We ran PBE on rutile germanium dioxide (+4.5% shear deformation between [110] and [001]) and found that its calculated smallest direct gap is 1.234 eV. In experiments on unstrained GeO2 (rutile, P42/mnm), the band gap is 4.68 eV.
When HgZnSSe (P3m1, #156) is calculated with HSE06@PBE, the calculated smallest direct gap is 1.270 eV.
We ran HSE06 on Li3CaMnAs3 (R-3) and found that its calculated smallest direct gap is 0.505 eV and its largest spin moment on one atom is 3.502 μB.
When In₂AlN₃ (I-4m2, #119) is calculated with GW (G0W0@PBE), the calculated smallest direct gap is 0.939 eV.